Calculated properties

| Formula | Space group | Method | Result |
|---|---|---|---|
| trigonal CsInHfF6 | P3m1 | HSE06 | computed direct band gap 5.79 eV; density 5.05 g/cm³; energy relative to the most stable decomposition products 27 meV atom⁻¹ |
| monoclinic PtI3Br | Cc | r2SCAN+rVV10 | heat of formation -0.19 eV/atom |
| cubic ZrTiCo2 | Fm-3m | r2SCAN | net spin moment 0.47 Bohr magnetons per atom |
| orthorhombic sulfur dioxide | Aea2 | derived from diffusion Monte Carlo on cohesion (with LDA's fixed nodes, against r2SCAN+rVV10) | decrease in E_coh on going to DMC 0.23 eV/atom |
| orthorhombic Ti3Nb3Sn2 | C222_1 | PBE | volume 18.4 A^3/atom |
| orthorhombic MoOsH | Pmma | r2SCAN | density-of-states ratio g(EF)/⟨g(E)⟩ (average taken on the emptier side) 1.22; average density of states on the emptier side 0.38 per eV per atom |
| cubic Ba2BiAcO6 | Fm-3m | r2SCAN | volume 18.1 A^3/atom |
| tetragonal CaAu2Ga2 | I4/mmm | r2SCAN | compression modulus 78 GPa |